Computed values

PBE+U run on BaYNiF7 [C2/c, #15] finished: formation energy = -3.69 eV/atom
LAK run on LuB4 [P4/mbm, #127] (remark: doubtful: it includes the strain energy of another functional's geometry) finished: formation energy = -0.56 eV/atom